1. SnBi4SiO10 [#8]: GW (G0W0 from HSE06) energy at which optical absorption first reaches 10 per micrometre 4.875 eV, reflectance R at λ = 589 nm 12.91 %, n(589 nm) 2.122, imaginary part of the refractive index at 589 nm 0.000, n(193 nm) 2.702, imaginary part of the refractive index at 193 nm 1.245